Computed values

crystal & symmetry & case & theory & theoretical bandgap [eV] & expt. \\
\hline
orthorhombic GaAl2BAs4 & Amm2, orthorhombic & in the GaAl2BP4 lattice & HSE06 & 1.22 & - \\
triclinic InPSSe3 & P1, triclinic & - & r2SCAN-L & 1.84 & - \\
tetragonal Fr2SnCl4 & I4/mmm, tetragonal & - & r2SCAN & 1.77 & - \\
InAl4As4Sb & I-4m2 & - & HISS & 1.98 & - \\
monoclinic CaMgC2N4 & P2/m, monoclinic & - & HSE06 & 4.96 & - \\
cubic Au2AgZn & Fm-3m, cubic & pressure: 16 GPa & HISS & 0.00 & - \\
CdMg4S2Se3 & R3m & - & HSE06 & 3.15 & - \\
Sn5PbC4Ge2 & P1 & - & LDA & 0.00 & - \\
hexagonal CsBC & P-6m2, hexagonal & - & r2SCAN & 0.00 & - \\
tetragonal beryllium selenide & P4/nmm, tetragonal & - & AK13 & 4.09 & BeSe (F-43m): band gap 4.0 eV \\
hexagonal MoPt3 & P6_3/mmc, hexagonal & - & WC & 0.00 & - \\
Lu2PdAg & P4/mmm & +1% uniaxial strain along [110] & HSE06 & 0.00 & - \\
monoclinic cobalt metavanadate & C2/m, monoclinic & - & PBEsol & 0.00 & - \\
trigonal Sc2S & P-3m1, trigonal & uniaxial strain ε = +1.2% along [1-100] & HSE06 & 0.00 & - \\
Ti2Ta2Ru & I4/mmm & - & PBEsol & 0.00 & - \\
monoclinic Sc2InGaN4 & C2/m, monoclinic & - & HSE06 & 2.99 & - \\